Simulation summary

Na3Li2AlSi2O8 (Cmce)
functional: r²SCAN+SOC
magnitude of the valence-band spin splitting: 0.00 meV
k-linear spin-splitting coefficient of the valence band: 0.00 eV Å
conduction-band spin splitting Δc: 0.00 meV
conduction-band spin-splitting coefficient α: 0.00 eV Å

AuInS2 (P63/mmc)
functional: r²SCAN+SOC
magnitude of the valence-band spin splitting: 0.00 meV
k-linear spin-splitting coefficient of the valence band: 0.00 eV Å
conduction-band spin splitting Δc: 0.00 meV
conduction-band spin-splitting coefficient α: 0.00 eV Å

Cs2CeS2Cl2 (I4/mmm)
functional: r²SCAN+SOC
magnitude of the valence-band spin splitting: 0.00 meV
k-linear spin-splitting coefficient of the valence band: 0.00 eV Å
conduction-band spin splitting Δc: 0.00 meV
conduction-band spin-splitting coefficient α: 0.00 eV Å

C14H10O4 (P2/c)
functional: r²SCAN+SOC
magnitude of the valence-band spin splitting: 0.00 meV
k-linear spin-splitting coefficient of the valence band: 0.00 eV Å
conduction-band spin splitting Δc: 0.00 meV
conduction-band spin-splitting coefficient α: 0.00 eV Å

LiLuPdSi (F-43m)
functional: r²SCAN+SOC
magnitude of the valence-band spin splitting: 51 meV
conduction-band spin splitting Δc: 0.00 meV

Ag2O3 (Fdd2)
functional: r²SCAN+SOC
magnitude of the valence-band spin splitting: 2 meV
conduction-band spin splitting Δc: 27 meV

Lu4Sc2C3S3 (C2/c)
functional: r²SCAN+SOC
magnitude of the valence-band spin splitting: 0.00 meV
k-linear spin-splitting coefficient of the valence band: 0.00 eV Å
conduction-band spin splitting Δc: 0.00 meV
conduction-band spin-splitting coefficient α: 0.00 eV Å

Rb3Sc(PO4)2 (P-3m1)
functional: r²SCAN+SOC
magnitude of the valence-band spin splitting: 0.00 meV
k-linear spin-splitting coefficient of the valence band: 0.00 eV Å
conduction-band spin splitting Δc: 0.00 meV
conduction-band spin-splitting coefficient α: 0.00 eV Å

C12H7Cl3 (P-1)
functional: r²SCAN+SOC
magnitude of the valence-band spin splitting: 0.00 meV
k-linear spin-splitting coefficient of the valence band: 0.00 eV Å
conduction-band spin splitting Δc: 0.00 meV
conduction-band spin-splitting coefficient α: 0.00 eV Å

BaBi(BF4)F6 (Pnma)
functional: r²SCAN+SOC
magnitude of the valence-band spin splitting: 0.00 meV
k-linear spin-splitting coefficient of the valence band: 0.00 eV Å
conduction-band spin splitting Δc: 0.00 meV
conduction-band spin-splitting coefficient α: 0.00 eV Å

BaAgNbS4 (P21/m)
functional: r²SCAN+SOC
magnitude of the valence-band spin splitting: 0.00 meV
k-linear spin-splitting coefficient of the valence band: 0.00 eV Å
conduction-band spin splitting Δc: 0.00 meV
conduction-band spin-splitting coefficient α: 0.00 eV Å

Th(NO3)2(OH)2·2H2O (C2/c)
functional: r²SCAN+SOC
magnitude of the valence-band spin splitting: 0.00 meV
k-linear spin-splitting coefficient of the valence band: 0.00 eV Å
conduction-band spin splitting Δc: 0.00 meV
conduction-band spin-splitting coefficient α: 0.00 eV Å